DFT results

Formula, Space group, Case, Functional, "Near-Fermi-level density of states (DOS, window half-width ≈ 0.4 eV) [states/eV per atom]"
Au3F8, P21/c, "O substituting for F (site 1 of 4), 6.25% O", r2SCAN+D3(BJ), 0.218